At the HSE06 level, tetragonal Li15Mn4O13P7 in P-42m shows an average volume per atom of 12 Å³ per atom.

According to r2SCAN, orthorhombic In3AgCu2 in Fmm2 has a mass density of 8.67 g cm⁻³, an E_hull (compound itself excluded from the hull) of 77 meV atom⁻¹, a cohesive energy Ec of 2.96 eV atom⁻¹ and a density of states at the Fermi level of 0.29 per eV per atom.